First-principles data

compound; space group; case; theory; remark; result
Pb6EuF12Br2; P-6; -; PBE+U; -; net moment 0.3 μB per atom
Mg4CdS5; R3m; -; GGA-PBEsol; -; energy of formation -1.3 eV per atom
MnS; P63/mmc; under 3 GPa; WC; -; net moment 0.0 μB per atom
Al2GeSiO7; Cm; same cell size and shape as Sc2GeSiO7; r2SCAN meta-GGA; -; calculated band gap 3.2 eV
Ag2LiGe; Fm-3m; -; PET-MAD-S 1.6 (machine-learned potential); -; lowest optical phonon at the zone centre (negative if imaginary) 93.02 cm⁻¹
ZnMgSi2N4; P21; +1.6% strain along [100], no Poisson relaxation; PBE0@PBE; -; calculated smallest direct gap 6.077 eV
Zr2PbSrO6; Pmm2; +1.6% isotropic strain within the (010) plane; GGA-PBE; -; "longest distance from O to its first shell of neighbours 2.127 Å; strain normal to the (010) plane -1.034 %"
InLiO2; P4/nmm; -; GGA-PBE; doubtful; hole mass (harmonic mean over directions) 2.704 m_e
Li2SbNbO6; R-3; -; GGA-PBEsol; -; energy of formation -2.2 eV per atom
Mo2WTa2; C2/m; -; GGA-PBE; -; calculated band gap 0.0 eV
MoWN2; P63/mmc; +2% strain applied along the [1-100] axis; GGA-PBEsol; doubtful; energy relative to the unstrained cell 5.738 meV/atom
Ca3Sr; Pm-3m; -; r2SCAN meta-GGA; -; energy of formation 0.0 eV per atom